- ordered In<sub>0.5</sub>Ga<sub>0.5</sub>S in No. 156: rev-vdW-DF2 calculated minimum direct energy gap 0.824 eV
- lithium arsenate in No. 218, (001) biaxial strain, ε = +3%: HSE06 energy at which optical absorption first reaches 10 per micrometre 6.748 eV, reflectance (589 nm) 5.806 %, index of refraction at 589 nm 1.635, imaginary part of the refractive index at 589 nm 0.000, index of refraction at 193 nm 1.982, imaginary part of the refractive index at 193 nm 0.028